Simulation summary

[PBE+D3(BJ)] Cl₂Cu₂P₂Ti in No. 42: mass density = 3.668 g cm⁻³, average nearest-neighbour interatomic distance = 2.218 Å, lattice constant a = 6.040 Å, unit-cell edge length b = 8.117 Å, c-axis lattice parameter = 11.37 Å, mean bond length between the Ti site and its 4 nearest neighbours = 2.309 Å
[r2SCAN] O₅SbTa in No. 63: heat of formation = -2.08 eV/atom
[PBE] In₂NP in No. 156: mass density = 5.433 g cm⁻³, average nearest-neighbour interatomic distance = 2.295 Å, lattice constant a = 3.877 Å, c-axis lattice parameter = 6.448 Å, In-site bond distance averaged over the first neighbor shell = 2.284 Å
[optB88-vdW] ZrSi3O8 in C2 (remark: doubtful): hole conductivity effective mass (directional harmonic mean) = 3.972 m_0